Calculations on ZnFe7 in P4/mmm (middle pair) with r2SCAN yield a shortest distance between the two Zn atoms of 4.075 Å.
Calculations on Li4Pt4ZnGa7 in Amm2 (middle pair) with PBEsol yield a shortest distance between the two Zn atoms of 4.304 Å.